First-principles data

## splitting of SiF2N(CH3)2* into N(CH3)2* and SiF2* on the silicon-terminated (021) face of ZrSi2 (c the shortest axis, b the longest)
optB88-vdW//rev-vdW-DF2 results
remark: the same calculation in rev-vdW-DF2 missed its lab check
Ea from the adsorbed reactant: 0.74 eV

## the aqueous cleavage of the Ge-O bond of Ge(OH)3-OGe(OH)3 (a cluster model of GeO2) by HF2⁻, 4 further explicit waters, etchant at 1 mol/L, associative path
B3LYP-D4/C-PCM results
remark: this method missed its lab check
Gibbs free energy increase at 25 °C between the two points that define the ωB97M-V barrier: 5.8 kJ mol⁻¹

## Al2O3/4H-SiC(0001) stack, O atom (bonded to 3 Al at 1.76 to 1.89 Å; 3.9 Å from the defect's centre; 4.3 Å into the amorphous Al2O3 from the interface at the C face (000-1) of 4H-SiC) at an O vacancy (charge 0; 2.1 Å into the amorphous Al2O3 from the interface at the C face (000-1) of 4H-SiC) in a stack
r2SCAN ΔSCF on HSE06 geometries results
remark: atoms' shifts narrowly missed their lab check; one small model of the interface
O 1s binding energy shift with respect to the same atom without the defect: 0.12 eV

## bond cleavage in SiH2I2* forming SiH2I* + I* on Si-terminated tetragonal MoSi2(112) after preadsorption of 5.6 I atoms nm⁻², simulation cell of 1.24 nm² in the surface plane
RPBE//rev-vdW-DF2 results
remark: the barrier may be far too high, as the path may not begin at the reactant's lowest pose; the surface itself rearranges; the layer rearranges into a higher form than its reference, and a lower one may exist; the search may have missed a lower arrangement of the layer; it binds differently on the clean surface
ΔETS relative to the clean surface (gas-phase reference for both): 2.34 eV

## Ca on W's site in free-standing monolayer 2H-WS2
DFT-HSE06 results
remark: such sites, shapes and spins missed their lab check
spin magnetic moment per supercell, charge state +1: 1 μB
nearest-neighbor distance of the Ca atom (to S) in the +1 charge state: 2.62 Å
Bader charge of Ca for the defect in charge state +1: 1.36 e
nearest-neighbor distance of the Ca atom (to S) in the 0 charge state: 2.62 Å
Bader charge of Ca for the defect in charge state 0: 1.35 e
spin magnetic moment per supercell, charge state -1: 1 μB

## amorphous In-Zn mixed oxide with a molar In-to-Zn ratio of 1:3, Zn atom (bonded to 4 O; 3.95 Å from the defect) at interstitial H (charge +1; as a hydroxyl; nearest metals Zn at 2.3 Å, Zn at 2.4 Å, In at 2.6 Å, In at 2.8 Å and In at 2.9 Å)
LAK on r2SCAN geometries results
remark: such values missed their lab check; a learned potential made the glass
zinc-67 quadrupolar coupling C_Q: 16.0 MHz

## amorphous In-Ga-Zn oxide (In:Ga:Zn = 1:1:4), random O atom, defect-free
r2SCAN with half a core hole results
remark: such values missed their lab check; a learned potential made the glass
⟨E_onset⟩ of the O K edge (mean of 48 sites, σ_abs = 0.25 Mb, broadening 1 eV, aligned to exp. ZnO peak): 532.01 eV
lowest site-resolved O K-edge NEXAFS onset (48 sites, threshold of 0.25 Mb, spectra broadened by 1 eV and calibrated to the experimental peak of ZnO): 531.02 eV
highest O K-edge XAS onset energy among 48 sites (at a cross section of 0.25 Mb, broadened by 1 eV, aligned to the experimental ZnO peak): 533.16 eV
1σ spread in the O K-edge onset energy across 48 sites: 0.45 eV
site-averaged oxygen K-edge X-ray absorption onset for the 3 atoms bound to 2 gallium and 1 zinc (taken at 0.25 Mb after 1 eV broadening and calibration to the experimental peak of ZnO): 532.80 eV
site-averaged oxygen K-edge X-ray absorption onset for the 11 atoms bound to 1 gallium and 2 zinc (taken at 0.25 Mb after 1 eV broadening and calibration to the experimental peak of ZnO): 532.13 eV

## fluorinated bixbyite In2O3(111) with 3.4 F/nm², ligand transfer F* + SiCl3(CH3) → Cl* + SiFCl2(CH3), which hands Cl to a top In atom (originally bonded to 3 O and 3 F), lateral cell area of 1.78 nm²
RPBE//r2SCAN+rVV10 results
remark: r2SCAN+rVV10 missed its lab check on barriers
energy of the TS referenced to the separated reactants: 1.71 eV
activation energy of the reverse reaction, measured from the adsorbed products: 1.96 eV